Simulation summary

Formula  Space group  System  Functional  Remark  Result
monoclinic W3S4Se2  Cm, No. 8  atomically thin sheet, 2 monolayers  PBE+D3(BJ)  doubtful  electron effective mass 0.65 m_e
AlGaP2  P4/mmm  neutral P interstitial, 32-atom cell  SCAN  -  density of states within about 0.4 eV of the Fermi level 0.246 states/eV per atom
TaC  F-43m  (110) surface, 8.5 Å film  PBEsol  -  mean distance to the nearest neighbour 2.033 Å; distance between the film's outermost nuclei 6.909 Å; shortest distance between two atoms 2.007 Å
monoclinic calcium manganese oxide (Ca2Mn3O8)  C2/m, No. 12  Sb at the Mn position (site 2 of 2), substitution level 1/6  AM05  -  theoretical widest gap near the Fermi level 0.454 eV; theoretical gap between filled and empty levels 0.000 eV